At the ωB97X-D3(BJ) level, the gas-phase abstraction TaH3Cp2 + NH2 → TaH2Cp2 + NH3 shows a Hirshfeld charge of Ta in the first product of 0.26 e, a length of the newly formed N–H bond in the second product of 1.01 Å, a MBO(N–H) for the new bond in the second product of 1.00 and a Hirshfeld charge on N in the second product of -0.33 e.